Within GGA-PBEsol, Co2Ni2SiGe3 [P1] (2 + 2 superlattice) is found to have an electronic density of states near the Fermi level (within about 0.4 eV) of 0.396 states/eV per atom.
Within GGA-PBEsol, TiMn2Co4Sb [P4/nmm] ((2+2) SL) is found to have an electronic density of states near the Fermi level (within about 0.4 eV) of 0.502 states/eV per atom, a near-E_F spin polarization of 33.93 % and a maximum spin magnetic moment on a single atom of 3.363 Bohr magnetons.
FeB-type hafnium monosilicide [Pnma] was studied in GGA-PBEsol, where its electronic density of states near the Fermi level (within about 0.4 eV) equals 0.275 states/eV per atom.
VMoS2Se2 [P3m1] was studied in r²SCAN, where its electronic density of states near the Fermi level (within about 0.4 eV) equals 0.164 states/eV per atom, its near-E_F spin polarization equals -25.96 % and its maximum spin magnetic moment on a single atom equals 1.047 Bohr magnetons.
Within vdW-DF-C09, Ni2PdCoGe2Si2 [Pm] ((2+2) SL) is found to have an electronic density of states near the Fermi level (within about 0.4 eV) of 0.308 states/eV per atom.
MoReW6 [P2/m] ((1+1) SL) was studied in r²SCAN, where its electronic density of states near the Fermi level (within about 0.4 eV) equals 0.564 states/eV per atom.
InBSb2 [P-4m2] was studied in r2SCAN+D3(BJ), where its electronic density of states near the Fermi level (within about 0.4 eV) equals 0.108 states/eV per atom.
LiCuSb [P63mc] was studied in PBE+D3(BJ), where its electronic density of states near the Fermi level (within about 0.4 eV) equals 0.346 states/eV per atom.